formula	case	method	remark	result
surface step Co(Me-amd)* → Co* + Me-amd* on the Co(0001) surface	Me-amd: N,N'-dimethylacetamidinate	RPBE//rev-vdW-DF2	this method puts whole depositions too far uphill	reaction energy (each species adsorbed separately) 0.01 eV
reaction Ir(EtCp)(cod)* + O* → Ir(cyclo[C(CHCH3)CHCHCHCH])(cod)* + OH* on Ir(211)	cod: 1,5-cyclooctadiene	rev-vdW-DF2	this method puts whole depositions too far uphill; an adsorbate's ring lies on the surface, and has nearly left its metal	reaction energy (each species adsorbed separately) -0.82 eV
the reaction SiH2Cl2* → SiHCl2* + H* on Ni/Si-terminated NiSi(111) precovered with 2.6 PF3 per nm²	1.16 nm² cell	RPBE//rev-vdW-DF2	not checked against measurements	reaction energy (each species adsorbed separately) -0.99 eV
a-SiO2 surface, OH coverage 4.1 nm⁻²	etch step (*O)SiF3 + HCl(g) + H2O(g) → *OH + H2O(g) + SiClF3(g) (HCl breaking the last Si-O back bond, with H2O as the proton's relay; once the site has reacted with 2 HF), four-coordinate silicon site, initial bond distances 1.56, 1.57 and 1.57 Å to fluorine and 1.60 Å to oxygen, 1.45 nm² cell	RPBE//r²SCAN+rVV10	not checked against measurements; one patch of a glass that a learned potential made; one site of one small amorphous model; the surface is metastable, as it has a lower form	reaction energy (from the separated reactants to the separated products) -0.01 eV; reaction energy (from the separated reactants to the adsorbed products, before desorption) 0.14 eV; desorption energy of both gaseous products -0.15 eV
glassy TiO2	reaction Ti-O + H2S → Ti-SH + H-O of one molecule with one Ti-O bond, at a typical 1.96 Å bond making Ti–O–Ti angles of 99° and 102°, target Ti bonded to 6 O, leaving O to 3 Ti	PBE0-D3(BJ) on r²SCAN+rVV10 geometries	the same calculation in r2SCAN+rVV10 missed its lab check on reaction energies; a learned potential made the glass; other bonds change too; the search is unsure in glasses with a metal; the attacked bond doesn't fully break	reaction energy (from the free gas and the empty glass, negative if favourable) 2.15 eV
otherwise clean Ge(001)-2×1 with in-plane strain ε∥ = +1.5%	reaction GeH3* → GeH2* + H* (decomposition of an adsorbed fragment; the group's H moves to a surface Ge atom that is two bonds from its site, and its Ge atom bonds to a surface Ge atom that is two bonds from its site) at the two atoms of one dimer (Ge-GeH3 and Ge-H), lateral cell area of 2.64 nm²	RPBE//r²SCAN+rVV10	not checked against measurements; a state with two lone dangling bonds may have a lower, spin-polarized form	reaction energy 0.34 eV
bare (111)-oriented Cu2O substrate	etch step Br2(g) → 2 Br (each on 1 Cu), with the surface's Cu-Cu formed, and Cu-Cu and Cu-Cu parted (Br2 breaking its Br-Br bond), 1.24 nm² slab model	HSE06-D3(BJ)//r²SCAN+rVV10	not checked against measurements; its electronic state is in doubt; the surface is metastable, as it has a lower form	reaction energy (from the separated reactants to the product) -3.30 eV
amorphous Ta2O5	reaction Ta-O + CH3OH → Ta-OCH3 + H-O of one molecule with one Ta-O bond, at one 2.03 Å bond picked as typical, with the attacked Ta bonded to 6 O, and the leaving O to 3 Ta at angles of 130° and 135° to the bond	r²SCAN on r²SCAN+rVV10 geometries	the same calculation in r2SCAN+rVV10 missed its lab check on reaction energies; a learned potential made the glass; other bonds change too; the search is unsure in glasses with a metal; the attacked bond doesn't fully break	reaction energy (from the free gas and the empty glass, negative if favourable) 1.55 eV
tetragonal SrTiO3(001) exposing a bare SrO surface plane	etch step SF4(g) → F (on 2 Sr) + F (on 3 Sr and 1 Ti) + SF2 (on 2 O and 2 Sr), with the surface's Ti-O, Sr-O and Sr-O parted (SF4 breaking its S-F bond), A = 1.21 nm² per surface cell	r²SCAN+rVV10	not checked against measurements	reaction energy (from the separated reactants to the product) -4.87 eV
reaction Cu(Cp)* → Cu(cyclo[CCHCHCHCH])* + H* on Al/Cu-terminated θ-CuAl2(101)	-	optB88-vdW//rev-vdW-DF2	this method puts whole depositions too far uphill	reaction energy (each species adsorbed separately) 0.52 eV
reaction of adsorbed Ta(CH3)2(NH2)Cl2 with adsorbed H to form adsorbed Ta(CH3)(NH2)Cl2 and CH4 on the N-terminated (10-11) surface of ε-TaN	-	r²SCAN+rVV10//rev-vdW-DF2	this method puts whole depositions too far uphill; a bond is so stretched that an adsorbate may be little more than its pieces	reaction energy (each species adsorbed separately) 0.08 eV
surface reaction SiI3N(CH3)2_ads → SiI2N(CH3)2_ads + I_ads on Ti5Si3(0001), Si/Ti termination	-	RPBE//rev-vdW-DF2	not checked against measurements; the program warned about an electronic state	reaction energy (each species adsorbed separately) -3.52 eV
the reaction SiH4* + Br* → SiH3* + HBr* on Si-terminated NbSi2(10-12) precovered with 6.5 Br per nm²	1.53 nm² cell	r²SCAN+rVV10//rev-vdW-DF2	not checked against measurements; the surface itself rearranges	reaction energy (each species adsorbed separately) 0.47 eV
the reaction Al(Me-amd)Cl* → Al(Me-amd)* + Cl* on Al/Ru-terminated RuAl(110)	Me-amd: N,N'-dimethylacetamidinate	optB88-vdW//rev-vdW-DF2	this method puts whole depositions too far uphill	reaction energy (each species adsorbed separately) 0.20 eV
the reaction HCHO* → HCO* + H* on Rh(111) precovered with 1.9 (EtCp) per nm²	1.57 nm² cell	optB88-vdW//rev-vdW-DF2	not checked against measurements	reaction energy (each species adsorbed separately) -0.55 eV
otherwise H-terminated 4H-SiC(11-20)	reaction C2H4(g) → C2H4* (addition to dangling bonds; one C atom bonds to each site) at two top atoms that face each other across a trough (bare Si and bare C), lateral cell area of 1.07 nm²	RPBE//r²SCAN+rVV10	not checked against measurements	reaction energy (from the separated reactants to the product) -2.61 eV
AlH3* + NiCl2* → AlH3Cl* + NiCl* step on the (10-11) surface of Ni2Al3 with Al termination	-	rev-vdW-DF2	this method puts whole depositions too far uphill	reaction energy (each species adsorbed separately) -0.03 eV
clean (0001) facet of α-Al2O3	ligand transfer O* + SO2Cl2 → O-SO2Cl* + Cl*, which hands Cl to a top Al atom (originally bonded to 3 O), A = 1.37 nm² per surface cell	r²SCAN+rVV10	not checked against measurements; includes a rearrangement of the surface	reaction energy (from the separated reactants to the product) -2.67 eV
Si0.5Ge0.5(100)-(2×1):Cl (one Cl per dimer atom)	etch step (*Si)GeCl3 + *Ge-Cl → *Si + *Ge + GeCl4(g) (GeCl4 leaving, with a neighbour's Cl; once the site has reacted with 2 Cl2), at the Ge that starts bonded to Cl at 2.18, Cl at 2.18, Cl at 2.19, Cl at 2.78 and Si at 2.53 Å, whose 2.53 Å bond breaks, 1.22 nm² cell	rev-vdW-DF2//r²SCAN+rVV10	not checked against measurements; includes the strain of a crowded layer; may include the relief of strain in an etched pit; one random arrangement of the alloy	reaction energy (to the adsorbed products, before desorption) -0.90 eV
surface reaction SiHI3_ads → SiI3_ads + H_ads on tetragonal MoSi2(110) terminated by both Mo and Si atoms	-	rev-vdW-DF2	not checked against measurements	reaction energy (each species adsorbed separately) -0.11 eV
reaction SiH3CH3* → SiH2CH3* + H* on Ni-terminated δ-Ni2Si(100) (axes b < a < c) precovered with 2.9 CH2CHCH2 per nm²	lateral cell area: 1.05 nm²	r²SCAN+rVV10//rev-vdW-DF2	not checked against measurements; the layer rearranges into a higher form than its reference, and a lower one may exist	reaction energy (each species adsorbed separately) -0.19 eV
a-Si:H with 10 at.% H (H12Si108 model)	reaction Si-H + HCl → Si-Cl + H2 of one molecule with one Si-H bond, representative site, Si–H bond 1.49 Å, attacked Si bound to 2 H and 2 Si, leaving H bound to 1 Si	r²SCAN on r²SCAN+rVV10 geometries	the same calculation in r2SCAN+rVV10 missed its lab check on reaction energies; a learned potential made the glass; some cells of the glass have a lower form	reaction energy (from the free gas and the empty glass, with the by-product removed to the gas, negative if favourable) 0.00 eV
the reaction AlH2(hfac)* → AlH(hfac)* + H* on Cu(111)	hfac: hexafluoroacetylacetonate	rev-vdW-DF2	this method puts whole depositions too far uphill; a bond is so stretched that an adsorbate may be little more than its pieces	reaction energy (each species adsorbed separately) -0.27 eV
otherwise clean (10-10)-oriented InN surface	reaction SiH3* → SiH2* + H* (decomposition of an adsorbed fragment; the group's H moves to a surface N atom that is two bonds from its site, and its Si atom bonds to a surface In atom that is three or more bonds from its site) at two bonded surface atoms (In-H and N-SiH3), lateral cell area of 1.61 nm²	RPBE//r²SCAN+rVV10	not checked against measurements	reaction energy (to the product, at the best site found) -1.02 eV
the reaction Ru(Me-amd)2(CO)2* + O* → Ru(Me-amd)(CO)2* + CH3NC(CH3)(O)NCH3* on Ru(0001)	Me-amd: N,N'-dimethylacetamidinate	r²SCAN+rVV10//rev-vdW-DF2	this method puts whole depositions too far uphill; a ligand is bound by another atom than usual	reaction energy (each species adsorbed separately) 0.71 eV
MoO(CH2CHCH2)* → Mo(CH2CHCH2)* + O* on Mo(111)	-	rev-vdW-DF2	this method puts whole depositions too far uphill	reaction energy (each species adsorbed separately) 0.14 eV
dissociation of adsorbed MoOCl3 into MoCl3* and O* on Si-terminated Mo5Si3(110)	-	optB88-vdW//rev-vdW-DF2	this method puts whole depositions too far uphill; a bond is so stretched that an adsorbate may be little more than its pieces	reaction energy (each species adsorbed separately) -1.19 eV
reaction Ni(dmap)2* → Ni(CH3N(CH3)CH2C(CH3)O)(dmap)* + H* on Al-terminated NiAl(100)	dmap: 1-dimethylamino-2-propoxide	optB88-vdW//rev-vdW-DF2	this method puts whole depositions too far uphill; a bond is so stretched that an adsorbate may be little more than its pieces; close to its periodic image, so may depend on the cell's size	reaction energy (each species adsorbed separately) -0.01 eV
wurtzite-phase ZnO(0001) after fluorination, with 5.6 bridging F per nm²	etch step *ZnF2 + HCl(g) → *ZnF2-Cl + H (on 1 F), where Cl is shared with Zn (HCl splitting its H-Cl bond), 1.08 nm² slab model	RPBE//r²SCAN+rVV10	not checked against measurements; other bonds change too; the polar slab has an unscreened field; the product isn't quite the equation's	reaction energy (from the separated reactants to the product) -0.53 eV
surface reaction Ti(CH3)Cl2_ads → Ti(CH3)Cl_ads + Cl_ads on TiN(100), N/Ti termination	-	r²SCAN+rVV10//rev-vdW-DF2	this method puts whole depositions too far uphill	reaction energy (each species adsorbed separately) 0.57 eV
SiH2Cl2(ads) → SiHCl2(ads) + H(ads) on Si-terminated IrSi(011), axes b < a < c, at an Ir precoverage of 19.1 nm⁻²	lateral cell area: 1.57 nm²	optB88-vdW//rev-vdW-DF2	not checked against measurements; the surface itself rearranges; it may split as it lands; an adsorbed state may be short-lived	reaction energy (each species adsorbed separately) -2.02 eV
C2H5(ads) → CH3(ads) + CH2(ads) on Al-terminated ZrAl3-type ZrAl3(110)	-	r²SCAN+rVV10//rev-vdW-DF2	not checked against measurements	reaction energy (each species adsorbed separately) -0.35 eV